DFT results

Crystal; Case; Theory; Remark; Result
bare Cu(111); "reaction Ru(tmm)(CO)3 → Ru(tmm)(CO)2* + CO* (Ru(tmm)(CO)3 = tricarbonyl(trimethylenemethane)ruthenium) at a full inhibitor layer of 1-hexene (bound by BuCHCH2 → C6H11* + ½ H2; 2.7 per nm²), 1.48 nm² cell, gas at 10 Pa"; transition-state theory on rev-vdW-DF2//r2SCAN+rVV10; "not checked against measurements; from a constrained structure, not a true saddle; the inhibitors move aside, over an unknown barrier; the product can fall back, so it assumes a further step that takes 1 s; the top may be a constrained point on the way into the layer; with estimated vibrations"; "log10(net TOF / s⁻¹) at 150 °C, without competing reactions -13.1; log10(net TOF / s⁻¹) at 250 °C, without competing reactions -13.1; log10(net TOF / s⁻¹) at 350 °C, without competing reactions -13.1"
4H-SiC(0001), with one H on each top Si atom; reaction Ru(PhEt)(Et-chd) → Ru(PhEt)* + Et-chd (Ru(PhEt)(Et-chd) = (1-ethyl-1,4-cyclohexadiene)(ethylbenzene)ruthenium), 0.98 nm² cell, gas at 10 Pa; transition-state theory on optB88-vdW//r2SCAN+rVV10; "r2SCAN+rVV10 missed its lab check on sticking probabilities; a lower path may exist; a structure isn't fully relaxed; crowded by its periodic images; on the hexagonally stacked one of this polytype's two terraces; the saddle may be that of another motion"; "Arrhenius activation energy of the reaction from the adsorbed state at 250 °C 1.73 eV; lg(k/s⁻¹) for the reaction starting from the adsorbed state, 250 °C -2.8; log10 of the rate constant of the reverse reaction in s⁻¹ at 250 °C 5.0; decadic logarithm of the reaction probability per incident molecule at 250 °C -11.9"
amorphous SiO₂ surface with an OH density of 4.1 nm⁻²; "reaction O-H* + MoO2Cl2 → O-MoO2Cl* + HCl at a full inhibitor layer of phenylphosphonic acid (bound by PhPO3H2 + OH* → PC6H6O3* + H2O; 3.4 per nm²), less one molecule per cell,, simulation cell cross-section 1.45 nm²"; r2SCAN+rVV10; "not checked against measurements; one patch of a glass that a learned potential made; the slab has a lower form"; "ETS − E(separated reactants) -0.01 eV; ETS − EIS, with the adsorbed state as initial state (IS) 1.36 eV; ΔE_rxn (separated reactants → adsorbed products) -0.03 eV; ΔE_rxn (separated reactants → separated products) 0.00 eV"
Ru(0001), with a quarter layer of O in hcp hollows (2×2); "tetrakis(dimethylamido)hafnium adsorbed on a full inhibitor layer of (dimethylamino)trimethylsilane (bound by SiMe3(NMe2) → SiC3H9* + C2H6N*; 1.1 per nm²), 1.76 nm² cell"; transition-state theory on r2SCAN+rVV10; "not checked against measurements; with estimated vibrations"; "Arrhenius parameter Ea of molecular desorption at 250 °C 0.91 eV; log10 of the prefactor of molecular desorption in s⁻¹ at 250 °C 19.1; log10 of the rate constant for non-dissociative desorption in s⁻¹ at 150 °C 8.2; log10 of the rate constant for non-dissociative desorption in s⁻¹ at 250 °C 10.3; log10 of the rate constant for non-dissociative desorption in s⁻¹ at 350 °C 11.7"
amorphous MoO₃ surface bearing 4.1 OH groups per square nanometer, a model of the native oxide on Mo metal; "reaction Ru(EtCp)2 → C14H17Ru* + H* (by C-H scission; Ru(EtCp)2 = bis(ethylcyclopentadienyl)ruthenium) at a full inhibitor layer of acetic acid (bound by AcOH + OH* → C2H3O2* + H2O; 4.1 per nm²), surface cell area 1.46 nm², p = 10 Pa"; transition-state theory on r2SCAN+rVV10; "not checked against measurements; a structure isn't fully relaxed; one patch of a glass that a learned potential made; other bonds change too; the reference layer relaxed to a lower form; with estimated vibrations"; log10 of the rate constant of the reverse reaction in s⁻¹ at 250 °C 8.7
bare TiN(100); "reaction [C7H8N]* + MoO2Cl2 → Cl* + [C7H8N]MoO2Cl at a full inhibitor layer of p-toluidine (bound by toluidine → C7H8N* + ½ H2; 5.6 per nm²), less one molecule per cell,, 1.78 nm² cell"; optB88-vdW//r2SCAN+rVV10; not checked against measurements; ΔE_rxn (separated reactants → separated products) 0.10 eV
bare (110) face of tungsten; "reaction Hf(NMe2)4 → C8H23HfN4* + H* (by C-H scission; Hf(NMe2)4 = tetrakis(dimethylamido)hafnium) at a full inhibitor layer of phenol (bound by phenol → C6H5O* + ½ H2; 2.7 per nm²), simulation cell cross-section 1.48 nm²"; r2SCAN+rVV10; -; "QTAIM charge of the reacting W atom at the transition state 0.11 e; QTAIM charge of the reacting C atom at the transition state 0.52 e; QTAIM charge of the reacting H atom at the transition state -0.34 e"
Mo(110), with half a layer of O in threefold hollows (2×1); "reaction [C4H9S]* + MoCl5 → Cl* + [C4H9S]MoCl4 at a full inhibitor layer of butanethiol (bound by BuSH → C4H9S* + ½ H2; 5.0 per nm²), 1.82 nm² cell, gas at 10 Pa"; transition-state theory on rev-vdW-DF2//r2SCAN+rVV10; "not checked against measurements; an unconfirmed saddle; each molecule is taken to wait as the bound ion; with estimated vibrations"; "log10 of the rate constant of the reverse reaction in s⁻¹ at 400 °C 0.0; decadic logarithm of the reaction probability per incident molecule at 400 °C -8.5"
amorphous WO₃ with 4.1 × 10¹⁴ OH/cm² (model of W native oxide); reaction Mo(MeCp)(CO)2(NO) → Mo(MeCp)(CO)(NO)* + CO (Mo(MeCp)(CO)2(NO) = dicarbonyl(methylcyclopentadienyl)(nitrosyl)molybdenum), surface cell area 1.46 nm², p = 10 Pa; transition-state theory on HSE06-D3(BJ)//r2SCAN+rVV10; "r2SCAN+rVV10 missed its lab check on sticking probabilities; a lower path may exist; its electronic state is in doubt; one patch of a glass that a learned potential made; with estimated vibrations"; lg(k/s⁻¹) for the reaction starting from the adsorbed state, 250 °C -0.1
native oxide of Co metal (wurtzite CoO(0001) model, 5.7 bridging OH groups per nm²); "reaction O-H* + Hf(NMe2)4 → O-Hf(NMe2)3* + HNMe2 (Hf(NMe2)4 = tetrakis(dimethylamido)hafnium) at a full inhibitor layer of (dimethylamino)trimethylsilane (bound by SiMe3(NMe2) + H* → SiC3H9* + C2H7N; 2.8 per nm²), less one molecule per cell,, surface cell area 1.40 nm², p = 10 Pa"; transition-state theory on HSE06-D3(BJ)//r2SCAN+rVV10; "not checked against measurements; with estimated vibrations"; "Arrhenius activation energy of the reaction from the adsorbed state at 250 °C 0.20 eV; lg(k/s⁻¹) for the reaction starting from the adsorbed state, 250 °C 11.1; log10 of the rate constant of the reverse reaction in s⁻¹ at 250 °C 5.2; decadic logarithm of the reaction probability per incident molecule at 250 °C -5.8"
amorphous RuO₂ film on Ru(0001) bearing 3.8 OH/nm² (model of the native oxide on Ru); "reaction C4H9S* + H2 → BuSH + H* at a full inhibitor layer of butanethiol (bound by BuSH + OH* → C4H9S* + H2O; 3.8 per nm²), surface cell area 1.57 nm², p = 10 Pa"; transition-state theory on optB88-vdW//r2SCAN+rVV10; "r2SCAN+rVV10 missed its lab check on layers' densities and losses; a structure isn't fully relaxed; its electronic state is in doubt; one patch of a glass that a learned potential made; other bonds change too; the loss may only thin the layer"; "log10(net TOF / s⁻¹) at 150 °C, without competing reactions -14.4; log10(net TOF / s⁻¹) at 250 °C, without competing reactions -10.0; log10(net TOF / s⁻¹) at 350 °C, without competing reactions -7.0; log10(net TOF / s⁻¹) at 450 °C, without competing reactions -4.9"
clean c-TaN(100), distorted; "reaction Ru(dmbd)(CO)3 → C9H9O3Ru* + H* (by C-H scission, on the surface's metal atoms; Ru(dmbd)(CO)3 = tricarbonyl(2,3-dimethylbutadiene)ruthenium), simulation cell cross-section 1.54 nm²"; r2SCAN+rVV10; "a structure isn't fully relaxed; other bonds change too; the ideal slab's distortion is peculiar to this cell"; "QTAIM charge of the reacting Ta atom at the transition state 2.30 e; QTAIM charge of the reacting C atom at the transition state -0.46 e; QTAIM charge of the reacting H atom at the transition state -0.24 e"